First-principles data

α-cristobalite SiO2(101) surface with 4.9 single silanol groups/nm², reaction O-Si(OEt)3* + NH2 → O-Si(OEt)2(OCHMe)* + NH3 (hydrogen abstraction by a radical; following O-H* + Si(OEt)4 → O-Si(OEt)3* + EtOH; the grafted Si is bonded to one O of the surface), in-plane supercell area of 1.63 nm² by HSE06-D3(BJ)//r2SCAN+rVV10 → lowest unoccupied level of the slab (after the step, with any gaseous product gone, relative to vacuum) -1.15 eV